## bixbyite Sc₂O₃
PBEsol results
formation enthalpy: -3.67 eV per atom
experiment: formation enthalpy = -1909.9 kJ/mol, or -3.959 eV/atom (298 K)

## Ge₂ZrHfO₆ in #25
SevenNet-0 (machine-learned potential) results
formation enthalpy: -2.32 eV per atom

## 2H-SiC in P63mc, started as wurtzite
PBE results
remark: doubtful: it includes the strain energy of another functional's geometry
formation enthalpy: -0.27 eV per atom
experiment: SiC (β, cubic, F-43m): formation enthalpy = -65.3 kJ/mol (298 K)

## Al₃CuGd in #107
PBEsol results
formation enthalpy: -0.45 eV per atom